First-principles data

## Ta3VN3 [#42]
PET-OMat-S (machine-learned potential) results
enthalpy of mixing ΔH_mix from the I4/mmm end members V4N3 and Ta4N3: -12.31 meV/atom